DFT results

Formula	Space group	System	Functional	Result
hexagonal ZnAgBa	P-6m2	(10-10) slab, Ba-terminated, with Ag beneath and, on the other side, Zn-terminated, with Ag beneath	r2SCAN	mean surface excess energy per unit area 0.71 J m⁻²; isotropic part of the mean tensile surface stress 0.2 N/m
La4Au3Ge	Pmm2	(011) surface, ending in La over Au, Au, La, La and Ge and, on the other side, ending in La over Au and Ge	r2SCAN	mean surface excess energy per unit area 1.06 J m⁻²; isotropic part of the mean tensile surface stress 0.4 N/m
Cs2KVF6	R-3m	(01-12) surface, ending in F over 2 Cs and, on the other side, ending in KVF4 over F	r2SCAN+U	mean surface excess energy per unit area 0.42 J m⁻²; bulk CBM minus lowest unoccupied surface-state energy 0.18 eV; isotropic part of the mean tensile surface stress 0.4 N/m
hexagonal Nb4CrS8	P6_3/mmc	(0001) slab, Cr-terminated, with 4 S beneath and, on the other side, terminated by 4 S, with 4 Nb beneath	r2SCAN	mean surface excess energy per unit area 0.69 J m⁻²; isotropic part of the mean tensile surface stress -0.5 N/m
tetragonal Os4PrB4	P4_2/n	(110) slab, Pr-terminated, with B beneath and, on the other side, B-terminated, with Os beneath	r2SCAN	mean surface excess energy per unit area 2.31 J m⁻²; isotropic part of the mean tensile surface stress -0.4 N/m
full-Heusler InHfPd2	-	(111) slab, In-terminated, with Pd beneath and, on the other side, Pd-terminated, with Hf beneath	r2SCAN	mean surface excess energy per unit area 1.66 J m⁻²; isotropic part of the mean tensile surface stress 1.3 N/m
hexagonal AlSrSi	P-6m2	(10-11) slab, Al-terminated, with Sr beneath and, on the other side, Si-terminated, with Sr beneath	r2SCAN	mean surface excess energy per unit area 0.74 J m⁻²; isotropic part of the mean tensile surface stress 0.7 N/m
monoclinic cobalt hydroxide	C2/m	(100) slab, OH-terminated, with Co beneath	r2SCAN+U+rVV10	mean surface excess energy per unit area 0.72 J m⁻²; energy of filled surface states above the top of the valence band 0.14 eV; bulk CBM minus lowest unoccupied surface-state energy 0.66 eV; isotropic part of the mean tensile surface stress 1.0 N/m
cubic Fe13Ge3	Pm-3m	(111) slab, terminated by a half layer of Fe, with 4 Fe and 4 Fe beneath and, on the other side, terminated by a half layer of Fe, with FeGe3 beneath	r2SCAN	mean surface excess energy per unit area 2.14 J m⁻²; isotropic part of the mean tensile surface stress 1.5 N/m
cubic Mo4GaTe4Se4	F-43m	(111) slab, Mo-terminated, with 3 Se beneath and, on the other side, Ga-terminated, with Se beneath	r2SCAN	mean surface excess energy per unit area 0.61 J m⁻²; isotropic part of the mean tensile surface stress 0.2 N/m
A-site-ordered perovskite Mn4Cu3YO12	Im-3	(110) slab, terminated by 2 O, with O beneath	r2SCAN	mean surface excess energy per unit area 1.48 J m⁻²; isotropic part of the mean tensile surface stress 2.6 N/m
tetragonal NiYB4	I4/mmm	(101) slab, terminated by a half layer of B, with Y beneath and, on the other side, terminated by a half layer of B, with 4 B beneath	r2SCAN	mean surface excess energy per unit area 2.60 J m⁻²; isotropic part of the mean tensile surface stress 0.9 N/m
Mg4TeSe3	R3m	(10-116) surface, ending in Mg4TeSe3 over Mg4TeSe3	r2SCAN+rVV10	mean surface excess energy per unit area 0.56 J m⁻²; isotropic part of the mean tensile surface stress 0.1 N/m
tetragonal Fe2MoV5	I4/mmm	(101) slab, V3Fe-terminated, with V2MoFe beneath and, on the other side, V2MoFe-terminated, with V3Fe beneath	r2SCAN	mean surface excess energy per unit area 2.68 J m⁻²; isotropic part of the mean tensile surface stress 1.1 N/m
cubic Laves phase Al2Gd	-	(111) slab, terminated by 3 Al, with Gd beneath and, on the other side, Gd-terminated, with Al beneath	r2SCAN	mean surface excess energy per unit area 1.31 J m⁻²; isotropic part of the mean tensile surface stress 1.3 N/m
AgCuHgGeTe4	I-4	(001) surface, ending in 2 Te over AgCu and, on the other side, ending in HgGe over 2 Te	r2SCAN+rVV10	mean surface excess energy per unit area 0.64 J m⁻²; isotropic part of the mean tensile surface stress 0.6 N/m